Ga5In3Se6S2 (Pm, monoclinic), neutral V_Se (site 5 of 6), 32-atom cell
functional: DD-RSH-CAM
computed largest E_g near the Fermi energy: 1.379 eV
computed E_gap (HOMO-LUMO): 1.379 eV

rock-salt hafnium monocarbide, Zn_Hf, 1 in 16
functional: PBEsol
DOS near E_F (about ±0.4 eV): 0.233 states/eV per atom

TaMnCoAl (F-43m)
functional: MACE-MPA-0 (machine-learned potential)
bulk modulus B_0: 216 GPa

VZr2S4Te2 (Cm, monoclinic), ultrathin sheet, 1 layer
functional: r2SCAN+D3(BJ)
remark: doubtful
WF: 5.70 eV